Computed values

At the DFT-r2SCAN level, a Ga atom (bonded to 5 O; 3.62 Å from the defect) at an O vacancy holding one H (charge -1; as H on metal; the missing O was bonded to 1 In and 2 Ga; nearest metals Ga at 1.3 Å, Ga at 2.0 Å, In at 2.2 Å, Ga at 3.5 Å and Ga at 3.6 Å) in amorphous In-Ga oxide (In:Ga = 1:5) (remark: not checked against measurements; a learned potential made the glass; metals trap two of the electrons, and in HSE06 such forms are almost never as stable as charge +1; without the cell's charged background, about 0.2 eV higher per unit of positive charge; with the core hole its sign may differ) shows an initial-state Ga 1s binding-energy shift (relative to its element's mean in the defect-free film) of -0.17 eV and an initial-state Ga 1s binding-energy shift (relative to the same atom without the defect) of -0.14 eV.

At the DFT-r2SCAN level, a Ga atom (bonded to 4 O; 3.15 Å from the defect) at an O vacancy holding two H (charge +2; as one H on metal and a hydroxyl; the missing O was bonded to 3 Ga; nearest metals Ga at 1.8 Å, Ga at 2.3 Å, Ga at 2.7 Å, Ga at 3.0 Å and Ga at 3.0 Å) in amorphous indium-gallium oxide (1:2 In:Ga) (remark: not checked against measurements; a learned potential made the glass; without the cell's charged background, about 0.2 eV higher per unit of positive charge; with the core hole its sign may differ) shows an initial-state Ga 1s binding-energy shift (relative to its element's mean in the defect-free film) of -0.30 eV and an initial-state Ga 1s binding-energy shift (relative to the same atom without the defect) of -0.10 eV.

According to DFT-r2SCAN, a Ga atom (bonded to 5 O; 3.42 Å from the defect) at interstitial H (charge -1; as H on metal; nearest metals Ga at 1.7 Å, Ga at 1.8 Å, Ga at 2.6 Å, Ga at 2.9 Å and Ga at 3.2 Å) in a-Ga2O3 (remark: not checked against measurements; a learned potential made the glass; usually not the lowest form at this charge; without the cell's charged background, about 0.2 eV higher per unit of positive charge; with the core hole its sign may differ) has an initial-state Ga 1s binding-energy shift (relative to its element's mean in the defect-free film) of -0.39 eV and an initial-state Ga 1s binding-energy shift (relative to the same atom without the defect) of -0.26 eV.

At the DFT-r2SCAN level, a Ga atom (neighbours O at 1.89, 1.90, 2.08 and 2.12 Å; H at 1.63 Å; nearest metal Ga at 2.96 Å; 1.63 Å from the defect) at an O vacancy holding one H (charge -1; as H on metal; the missing O was bonded to 2 Ga and 1 Zn; nearest metals Ga at 1.6 Å, Zn at 1.8 Å, Ga at 3.1 Å, Zn at 3.4 Å and Ga at 3.5 Å) in amorphous Ga-Zn oxide (Ga:Zn = 2:1) (remark: not checked against measurements; a learned potential made the glass; metals trap two of the electrons; without the cell's charged background, about 0.2 eV higher per unit of positive charge; with the core hole its sign may differ) shows an initial-state Ga 1s binding-energy shift (relative to its element's mean in the defect-free film) of 0.46 eV and an initial-state Ga 1s binding-energy shift (relative to the same atom without the defect) of 0.57 eV.

According to DFT-r2SCAN, a Ga atom (bonded to 5 O; 3.73 Å from the defect) at an O vacancy holding one H (charge -1; as H on metal; the missing O was bonded to 1 In, 1 Ga and 1 Zn; nearest metals Ga at 1.7 Å, In at 2.0 Å, Zn at 2.2 Å, Ga at 3.2 Å and Ga at 3.7 Å) in amorphous 1:4:1 indium-gallium-zinc oxide (remark: not checked against measurements; a learned potential made the glass; metals trap two of the electrons, and in HSE06 such forms are almost never as stable as charge +1; without the cell's charged background, about 0.2 eV higher per unit of positive charge; with the core hole its sign may differ) has an initial-state Ga 1s binding-energy shift (relative to its element's mean in the defect-free film) of 0.00 eV and an initial-state Ga 1s binding-energy shift (relative to the same atom without the defect) of 0.17 eV.

At the DFT-r2SCAN level, a Ga atom (bonded to 5 O; 3.86 Å from the defect) at an O vacancy (charge 0; the missing O was bonded to 1 Ga and 3 Zn; nearest metals Zn at 1.4 Å, Zn at 1.8 Å, Zn at 2.1 Å, Ga at 2.2 Å and Ga at 3.5 Å) in amorphous gallium-zinc oxide (1:1 Ga:Zn) (remark: not checked against measurements; a learned potential made the glass; with the core hole its sign may differ) shows an initial-state Ga 1s binding-energy shift (relative to its element's mean in the defect-free film) of 0.34 eV and an initial-state Ga 1s binding-energy shift (relative to the same atom without the defect) of 0.25 eV.

According to DFT-r2SCAN, a Ga atom (bonded to 5 O; 3.85 Å from the defect) at an O vacancy (charge 0; the missing O was bonded to 3 Ga; nearest metals Ga at 1.5 Å, Ga at 1.7 Å, Ga at 2.9 Å, Ga at 3.0 Å and Zn at 3.5 Å) in amorphous gallium-zinc oxide (5:1 Ga:Zn) (remark: not checked against measurements; a learned potential made the glass; with the core hole its sign may differ) has an initial-state Ga 1s binding-energy shift (relative to its element's mean in the defect-free film) of -0.01 eV and an initial-state Ga 1s binding-energy shift (relative to the same atom without the defect) of -0.07 eV.

According to DFT-r2SCAN, a Ga atom (bonded to 5 O; 3.89 Å from the defect) at an O vacancy holding one H (charge -1; as H on metal; the missing O was bonded to 4 In; nearest metals In at 2.1 Å, In at 2.2 Å, In at 2.3 Å, In at 2.4 Å and Ga at 2.7 Å) in amorphous indium-gallium oxide (2:1 In:Ga) (remark: not checked against measurements; a learned potential made the glass; it may ionize in a larger cell; metals trap two of the electrons, and in HSE06 such forms are almost never as stable as charge +1; without the cell's charged background, about 0.2 eV higher per unit of positive charge; with the core hole its sign may differ) has an initial-state Ga 1s binding-energy shift (relative to its element's mean in the defect-free film) of -0.05 eV and an initial-state Ga 1s binding-energy shift (relative to the same atom without the defect) of 0.06 eV.

According to DFT-r2SCAN, a Ga atom (bonded to 5 O; 3.79 Å from the defect) at interstitial H (charge -1; as H on metal; nearest metals Ga at 1.6 Å, In at 1.9 Å, Ga at 2.9 Å, In at 3.3 Å and Ga at 3.4 Å) in amorphous 2:3:1 indium-gallium-zinc oxide (remark: not checked against measurements; a learned potential made the glass; usually not the lowest form at this charge; includes a lasting rearrangement of the glass; without the cell's charged background, about 0.2 eV higher per unit of positive charge; with the core hole its sign may differ) has an initial-state Ga 1s binding-energy shift (relative to its element's mean in the defect-free film) of 0.11 eV and an initial-state Ga 1s binding-energy shift (relative to the same atom without the defect) of 0.22 eV.